Calculated properties

Q: What does transition-state theory on r2SCAN+rVV10 give for the reaction C6H6N* + H2O → aniline + OH* at a full inhibitor layer of aniline (bound by aniline + OH* → C6H6N* + H2O; 4.2 per nm²) on amorphous HfO2 with 6.7 OH per nm² (1.19 nm² cell, gas at 10 Pa) (remark: this method missed its lab check on layers' densities and losses; a higher saddle may lie on the way; one patch of a glass that a learned potential made; the loss may only thin the layer)?
A: The base-10 logarithm of the per-site net rate in s⁻¹ at 150 °C, assuming no competing reactions is 3.8, the base-10 logarithm of the per-site net rate in s⁻¹ at 250 °C, assuming no competing reactions is 3.4, the base-10 logarithm of the per-site net rate in s⁻¹ at 350 °C, assuming no competing reactions is 3.0 and the base-10 logarithm of the per-site net rate in s⁻¹ at 450 °C, assuming no competing reactions is 2.7.